DFT results

Task: estimate the r2SCAN+rVV10 result for tetragonal ZnNa2SiTe4 (I-42m).
Answer: electron effective mass 0.28 m_e